* an N vacancy with added 2 H near the interface of Si3N4 on the polar faces of Al0.25Ga0.75N, 1.4 Å into the Al0.25Ga0.75N from interface 1, the metal face, (0001), of Al0.25Ga0.75N against Si3N4: HSE06 (remark: one site in one model; its depth differs with its charge; this method missed its lab check) isotropic 69Ga hyperfine parameter at the most spin-polarized atom in charge state 0 1791.4 MHz
* V_O + Cl near the interface of amorphous SiO₂ on beta-Ga₂O₃(-201), 1.0 Å into the β-Ga2O3 from interface 1: HSE06 (remark: one site in one model; this method missed its lab check) isotropic 69Ga hyperfine parameter at the most spin-polarized atom in charge state 0 5963.7 MHz